Simulation summary

With ωB97M-V//r²SCAN+rVV10, we obtain for CO on an a-SiO2 surface with an OH density of 4.1 nm⁻² (0.69 intact molecules per nm²) (remark: the same calculation in r2SCAN+rVV10 missed its lab check; one small patch, and a learned potential made the glass; the surface is metastable, as it has a lower form) an adsorption energy (negative if bound) of -0.31 eV.